Simulation summary

| formula | symmetry | theory | shear modulus [GPa] | Young's modulus [GPa] |
|---|---|---|---|---|
| Se4 Ta2 Ti1 | C2/m | r²SCAN+rVV10 | 57 | 143 |
| Fe1 Na1 O2 | I-42d | r²SCAN+U | 26 | 70 |
| Sc3Mg2Zr | P4/mmm | r2SCAN | 33 | 84 |
| Nb3 S6 Zn1 | P6₃22 | r2SCAN | 46 | 117 |
| CaNi2Ge2 | I4/mmm | r²SCAN+rVV10 | 47 | 122 |
| Sc2 Se1 Si1 | Cmcm | r²SCAN+rVV10 | 65 | 159 |
| Al1 Ir1 Li1 Ti1 | F-43m | r2SCAN | 73 | 189 |
| Ca2 Ge2 O10 Ti1 Zr1 | P-1 | r2SCAN | 63 | 161 |
| PrMn2O5 | Pbam | r²SCAN+U | 81 | 209 |
| Bi2 Cl1 S4 Sc1 | C2/m | r²SCAN+rVV10 | 30 | 75 |
| beta-NaMnO₂ | - | r²SCAN+U | 71 | 173 |
| C5 Ca4 Co1 Ni2 | C2/m | r²SCAN+rVV10 | 34 | 90 |